DFT results

Q: What does DFT-HSE06 give for rhombohedral CaMgSn2O6 (#146)?
A: The crystallographic density D_x is 5.392 g/cc, the avg. NN distance r_NN is 2.070 angstrom, the a-axis length is 5.399 angstrom, the unit cell dimension c is 14.56 angstrom, the mean bond length at the Ca site for 6-fold coordination is 2.357 angstrom and the mean bond length at the Mg site for 6-fold coordination is 2.159 angstrom.

Task: estimate the optB88-vdW result for the (10-10) surface of Ba2MgF6 (P-3m1) (19.9 Å film).
Answer: EA 0.99 eV

Q: What does r2SCAN+rVV10 give for the hexagonal Sc2ZnAl3(10-10) surface (#194) (13.8 Å thick)?
A: The surface energy per unit area is 1.59 J/m^2.

Q: What does DFT-PBEsol give for the (11-20) surface of Ru2CoNi (P-6m2) (5.2 Å film)?
A: The surface energy per unit area is 3.22 J/m^2.

Task: estimate the DFT-PBEsol result for the monoclinic UPb2TeO8(001) surface (#14) (7.9 Å thick).
Answer: EA 4.12 eV

Q: What does DFT-HSE06 give for V12Al3Ge (Pmmm)?
A: The DOS within ~0.4 eV of E_F is 0.929 states/eV per atom.

Task: estimate the mBEEF result for an ultrathin sheet of monoclinic HfZr2Se3Te3 (#8) (number of layers: 1).
Answer: DOS within ~0.2 eV of E_F 0.163 states/eV per atom

Task: estimate the DFT-PBEsol result for Zn-site Nb (Nb_Zn) in beta-NaFeO2-type ZnGeN2 (1 out of 8).
Answer: a-axis length 5.502 angstrom, unit-cell parameter b 6.489 angstrom, unit cell dimension c 5.209 angstrom, mean distance between the dopant and its 4 nearest neighbours 2.100 angstrom and change in cell volume per atom 2.727 %

Q: What does DFT-HSE06 give for Cu-site As (As_Cu) in L12 PdCu3 (#221) (3.7% As doping)?
A: The DOS within ~0.4 eV of E_F is 0.213 states/eV per atom.

Q: What does DFT-r2SCAN give for tetragonal Zr2NbAu (#123)?
A: The ΔH_f is -0.31 eV atom⁻¹.

Task: estimate the DFT-PBEsol result for Cu-site Zn (Zn_Cu) in trigonal Y2CuAl3 (#156) (1 out of 4).
Answer: DOS within ~0.4 eV of E_F 0.462 states/eV per atom

Task: estimate the HSE06+D3(BJ) result for O-site P (P_O) (site 2 of 3) in monoclinic GeS2O8 (#12) (1 out of 24).
Answer: theoretical maximum gap around the Fermi energy 2.247 eV, theoretical ε(lowest unoccupied) − ε(highest occupied) 1.857 eV, total magnetic moment per cell 1 μB and maximum spin magnetic moment on a single atom 0.330 μB

Task: estimate the DFT-HSE06 result for Mo-site Cr (Cr_Mo) (site 1 of 2) in trigonal ZrV3Mo2N6 (#156) (25% Cr doping).
Answer: DOS within ~0.4 eV of E_F 0.369 states/eV per atom

Task: estimate the r2SCAN+SOC result for Pt2Cu3 (P42/m).
Answer: DOS within ~0.2 eV of E_F 0.551 states/eV per atom

Q: What does LAK give for Sr5Ta2Sb2O15 (P3m1) (remark: doubtful: it includes the strain energy of another functional's geometry)?
A: The ΔH_f is -2.91 eV atom⁻¹.

Q: What does DFT (LDA) give for the trigonal Hg2ZnTe3(11-20) surface (#156) (4.5 Å thick)?
A: The ionization potential is 5.39 eV.

Task: estimate the DFT-HSE06 result for the trigonal BaSrPt2Ga2(11-20) surface (#164) (4.4 Å thick).
Answer: theoretical band gap E_g 0.00 eV

Task: estimate the rVV10 result for monoclinic W2Mo3S6Se4 (#8).
Answer: compression modulus 54 GPa

Q: What does TASK give for Sn-site In (In_Sn) in orthorhombic Ca2SnO4 (#74) (1 out of 4) (remark: doubtful: the moment doesn't fit the electron count, so bands are partly filled on this k-mesh)?
A: The total magnetic moment per cell is 0.889 μB and the maximum spin magnetic moment on a single atom is 0.155 μB.

Task: estimate the DFT-PBEsol result for the orthorhombic Ba3Ag5(110) surface (#63) (8.9 Å thick).
Answer: surface energy per unit area 0.68 J/m^2

Task: estimate the HISS result for a thin (101)-oriented layer of Nb5Ga3 (approximately 11 Å thick, with Hf on the outermost Nb sites).
Answer: theoretical band gap E_g 0.00 eV

Task: estimate the DFT-HSE06 result for the tetragonal Zr2PdGe2(100) surface (#127) (6.6 Å thick) (remark: doubtful: it includes the strain energy of another functional's geometry).
Answer: surface energy per unit area 1.87 J/m^2

Task: estimate the MS-PBEl result for S-site F (F_S) (next to 1 Mo and 2 W) in orthorhombic WMoS2Se2 (#25) (1 out of 8) (remark: doubtful: it includes the strain energy of another functional's geometry).
Answer: ΔE_sub -0.09 eV

Task: estimate the PET-MAD-S 1.6 (machine-learned potential) result for monoclinic Ba2Al (#12) (remark: without LO-TO splitting).
Answer: ω_max(Γ) 266 cm⁻¹

Task: estimate the DFT-HSE06 result for neutral Sb on the Ca site (Sb_Ca) (9-fold site) in trigonal Ca3Cu2Mn2Sb4 (#164) (33-site supercell, all Δμ = 0 relative to the elemental phases) (remark: doubtful: it includes the strain energy of another functional's geometry).
Answer: formation energy E_f 4.06 eV

Q: What does DFT-HSE06 give for the (100) surface of AgCo2NiF8 (Cmmm) (9.9 Å film) (remark: not the ground state)?
A: The maximum spin magnetic moment on a single atom is 2.917 μB.

Q: What does r2SCAN+SOC give for the orthorhombic TaNbNi(100) surface (#70) (7.5 Å thick) (remark: doubtful: it includes the strain energy of another functional's geometry)?
A: The surface energy per unit area is 2.61 J/m^2.

Task: estimate the HSE12s result for the (110) surface of Ag3Cu7 (P4/mmm) (4.0 Å film).
Answer: workfunction 4.36 eV

Task: estimate the SCAN result for tetragonal BaSrPt2Al12 (#139).
Answer: DOS within ~0.4 eV of E_F 0.265 states/eV per atom

Q: What does DFT-HSE06 give for the L10 VPt(110) surface (9.4 Å thick)?
A: The workfunction is 4.64 eV.

Task: estimate the SG4 result for the (110) surface of Ag2BiSbSe4 (Imma) (14.3 Å film).
Answer: EA 3.99 eV

Task: estimate the rev-vdW-DF2 result for an ultrathin sheet of monoclinic MoReSe4 (#8) (2L).
Answer: workfunction 4.47 eV